Calculated properties

| compound | space group | system | functional | remark | result |
|---|---|---|---|---|---|
| KLaFe2O6 | P4/mmm | V_La⁰ defect, supercell size: 40 atoms | hybrid DFT (HSE06) | - | DOS within ~0.4 eV of EF 0.166 states/eV per atom; DOS spin polarization near EF 27.82 %; maximum site-projected spin moment 3.490 Bohr magnetons |
| TiTaMo2 | Cmcm | (001) face, film 4.5 angstroms in thickness | r2SCAN+SOC | - | workfunction 4.6 eV |
| GaAl3P3Sb | P3m1 | neutral Al vacancy (next to 4 P), 32-atom cell | DFT (r2SCAN) | - | average outward displacement of the defect's nearest neighbors 0.028 Å; maximum atomic displacement in the host lattice 0.183 Å |
| Fe5Ni4Ir2Ga | P1 | - | hybrid DFT (HSE06) | doubtful: it includes the strain energy of another functional's geometry | formation energy referenced to the C2/m phases of Fe5Ni6Ga and Fe5Ir6Ga -38.97 meV/atom |